We ran r2SCAN+rVV10 on a-Hf24Lu8.3Zr2.4O65.3 (remark: a learned potential made the glass) and found that its mean Born charge (Hf) is 4.89 e, its mean Born charge (Lu) is 3.76 e, its mean Born charge (O) is -2.46 e and its mean Born charge (Zr) is 5.06 e.
When amorphous germanium-tellurium (29 at.% Ge and 71 at.% Te) is calculated with r2SCAN+rVV10 (remark: a learned potential made the glass; this method failed its lab check; its conductivities tend to be low), the Allen-Feldman thermal conductivity (600 K) is 0.131 W/(m K).